AM05 predicts that the Si_Ga defect (site 1 of 3) in rhombohedral MnGa [No. 166] (substitution level 1/13) has an electronic density of states near the Fermi level (within about 0.4 eV) of 0.739 states/eV per atom, a spin polarisation in the vicinity of the Fermi level of 5.40 % and a largest on-site spin moment of 2.603 μB.